At the transition-state theory on HSE06-D3(BJ)//r²SCAN+rVV10 level, the reaction N-H* + MoOF4 → N-MoOF3* + HF on β-phase Si3N4(0001) covered by 6.0 OH and 6.0 NH per nm² (10 Pa gas pressure, 1.50 nm² cell) (remark: r2SCAN+rVV10 missed its lab check on sticking probabilities; a lower path may exist; includes a surface proton's move; other bonds change too; the slab has a lower form; with estimated vibrations) shows a log10 of the net rate per site in s⁻¹, ignoring competing reactions (150 °C) of -16.4, a log10 of the net rate per site in s⁻¹, ignoring competing reactions (250 °C) of -13.2, a log10 of the net rate per site in s⁻¹, ignoring competing reactions (350 °C) of -11.0 and a log10 of the net rate per site in s⁻¹, ignoring competing reactions (450 °C) of -9.5. At the transition-state theory on optB88-vdW//r²SCAN+rVV10 level, the reaction CH3O3S* + H2 → MeSO3H + H* at a full inhibitor layer of methanesulfonic acid (bound by MeSO3H + OH* → CH3SO3* + H2O; 0.7 per nm²) on methylated amorphous SiO2 with 2.8 Si-CH3/nm² and 1.4 OH/nm² (model of SiOCH) (10 Pa gas pressure, 1.45 nm² cell) (remark: r2SCAN+rVV10 missed its lab check on layers' densities and losses; one patch of a glass that a learned potential made; the slab may have a lower form) shows a log10 of the net rate per site in s⁻¹, ignoring competing reactions (150 °C) of -19.4, a log10 of the net rate per site in s⁻¹, ignoring competing reactions (250 °C) of -15.3, a log10 of the net rate per site in s⁻¹, ignoring competing reactions (350 °C) of -12.5 and a log10 of the net rate per site in s⁻¹, ignoring competing reactions (450 °C) of -10.5. At the transition-state theory on r²SCAN+rVV10 level, the reaction Mo(CO)6 → Mo(CO)5* + CO* at a full inhibitor layer of trimethoxy(propyl)silane (bound by Si(nPr)(OMe)3 → SiC5H13O2* + CH2O* + ½ H2; 2.0 per nm²) on bare W(110) (1.48 nm² cell, gas at 10 Pa) (remark: not checked against measurements; a higher saddle may lie on the way; other bonds change too; the inhibitors move aside, over an unknown barrier; the product can fall back, so it assumes a further step that takes 1 s; with estimated vibrations) shows a log10 of the net rate per site in s⁻¹, ignoring competing reactions (150 °C) of 4.2, a log10 of the net rate per site in s⁻¹, ignoring competing reactions (250 °C) of 3.3 and a log10 of the net rate per site in s⁻¹, ignoring competing reactions (350 °C) of 0.3. According to transition-state theory on optB88-vdW//r²SCAN+rVV10, the reaction [C4H9S]* + HfCp2Cl2 → Cl* + [C4H9S]Hf(C5H5)2Cl (HfCp2Cl2 = dichlorobis(cyclopentadienyl)hafnium) at a full inhibitor layer of butanethiol (bound by BuSH → C4H9S* + ½ H2; 5.7 per nm²), less one molecule per cell, on bare ruthenium(0001) (10 Pa gas pressure, 1.57 nm² cell) (remark: not checked against measurements; a higher saddle may lie on the way; from a constrained structure, not a true saddle; with estimated vibrations) has a log10 of the net rate per site in s⁻¹, ignoring competing reactions (150 °C) of -30.8, a log10 of the net rate per site in s⁻¹, ignoring competing reactions (250 °C) of -25.4 and a log10 of the net rate per site in s⁻¹, ignoring competing reactions (350 °C) of -21.6. At the transition-state theory on r²SCAN+rVV10 level, the reaction O-H* + Ru(dmpd)2 → O-Ru(dmpd)* + Hdmpd (Ru(dmpd)2 = bis(2,4-dimethylpentadienyl)ruthenium) on hydroxylated m-ZrO2(-111) surface (4.5 bridging OH/nm²) (10 Pa gas pressure, 1.33 nm² cell) (remark: this method missed its lab check on sticking probabilities; an upper limit) shows a log10 of the net rate per site in s⁻¹, ignoring competing reactions (150 °C) of -5.4, a log10 of the net rate per site in s⁻¹, ignoring competing reactions (250 °C) of -4.7, a log10 of the net rate per site in s⁻¹, ignoring competing reactions (350 °C) of -4.1 and a log10 of the net rate per site in s⁻¹, ignoring competing reactions (450 °C) of -3.7. According to transition-state theory on HSE06-D3(BJ)//r²SCAN+rVV10, the reaction O-H* + MoO2Cl2 → O-MoO2Cl* + HCl at a full inhibitor layer of butanethiol (bound by BuSH + OH* → C4H9S* + H2O; 3.3 per nm²), less one molecule per cell, on amorphous HfO2 with 6.7 OH per nm² (1.19 nm² cell, gas at 10 Pa) (remark: not checked against measurements; one patch of a glass that a learned potential made; with estimated vibrations) has a log10 of the net rate per site in s⁻¹, ignoring competing reactions (250 °C) of 4.2, a log10 of the net rate per site in s⁻¹, ignoring competing reactions (400 °C) of 4.1 and a log10 of the net rate per site in s⁻¹, ignoring competing reactions (550 °C) of 3.6. At the transition-state theory on rev-vdW-DF2//r²SCAN+rVV10 level, the reaction H2 → H* + H* on bare NiSi(010) surface, indexed in Pnma with b as the shortest axis (10 Pa gas pressure, 1.13 nm² cell) (remark: r2SCAN+rVV10 missed its lab check on barriers; assumes that the H is carried off; the slab has a lower form) shows a log10 of the net rate per site in s⁻¹, ignoring competing reactions (150 °C) of 0.2, a log10 of the net rate per site in s⁻¹, ignoring competing reactions (250 °C) of 0.7, a log10 of the net rate per site in s⁻¹, ignoring competing reactions (350 °C) of 1.1 and a log10 of the net rate per site in s⁻¹, ignoring competing reactions (450 °C) of 1.3. At the transition-state theory on r²SCAN+rVV10 level, the reaction O-H* + HfCl4 → O-HfCl3* + HCl at a full inhibitor layer of ethanol (bound by EtOH + OH* → C2H5O* + H2O; 5.4 per nm²) on a-Al2O3 (7.2 OH/nm²) (10 Pa gas pressure, 1.11 nm² cell) (remark: not checked against measurements; one patch of a glass that a learned potential made; the slab has a lower form; with estimated vibrations) shows a log10 of the net rate per site in s⁻¹, ignoring competing reactions (150 °C) of -1.0, a log10 of the net rate per site in s⁻¹, ignoring competing reactions (250 °C) of -0.8 and a log10 of the net rate per site in s⁻¹, ignoring competing reactions (350 °C) of -0.7. According to transition-state theory on r²SCAN+rVV10, the reaction MoO2Cl2 → MoO2Cl* + Cl* at a full inhibitor layer of aniline (bound by aniline → C6H6N* + ½ H2; 2.6 per nm²) on bare molybdenum(110) (10 Pa gas pressure, 1.54 nm² cell) (remark: not checked against measurements; from a constrained structure, not a true saddle; the adsorbed precursor is ionized, so this holds only at about one per cell; the product can fall back, so it assumes a further step that takes 1 s; the top may be a constrained point on the way into the layer; with estimated vibrations) has a log10 of the net rate per site in s⁻¹, ignoring competing reactions (250 °C) of -10.9, a log10 of the net rate per site in s⁻¹, ignoring competing reactions (400 °C) of -11.6 and a log10 of the net rate per site in s⁻¹, ignoring competing reactions (550 °C) of -12.1. According to transition-state theory on rev-vdW-DF2//r²SCAN+rVV10, the reaction C2H3O2* + H2O → AcOH + OH* at a full inhibitor layer of acetic acid (bound by AcOH → C2H3O2* + ½ H2; 6.7 per nm²) on bare copper(111) (10 Pa gas pressure, 1.48 nm² cell) (remark: r2SCAN+rVV10 missed its lab check on layers' densities and losses; includes a rearrangement of the surface; other bonds change too) has a log10 of the net rate per site in s⁻¹, ignoring competing reactions (150 °C) of -2.0, a log10 of the net rate per site in s⁻¹, ignoring competing reactions (250 °C) of -1.6, a log10 of the net rate per site in s⁻¹, ignoring competing reactions (350 °C) of -1.3 and a log10 of the net rate per site in s⁻¹, ignoring competing reactions (450 °C) of -1.0. According to transition-state theory on rev-vdW-DF2//r²SCAN+rVV10, the reaction [C2H5O]* + MoCl5 → Cl* + [C2H5O]MoCl4 at a full inhibitor layer of ethanol (bound by EtOH + OH* → C2H5O* + H2O; 5.6 per nm²) on Cu2O(100) slab with 5.6 bridge-bonded OH per nm² (native Cu oxide model) (10 Pa gas pressure, 1.43 nm² cell) (remark: not checked against measurements; from a constrained structure, not a true saddle; other bonds change too; the adsorbed precursor is ionized, so this holds only at about one per cell; with estimated vibrations) has a log10 of the net rate per site in s⁻¹, ignoring competing reactions (250 °C) of -2.6, a log10 of the net rate per site in s⁻¹, ignoring competing reactions (400 °C) of -2.0 and a log10 of the net rate per site in s⁻¹, ignoring competing reactions (550 °C) of -1.5.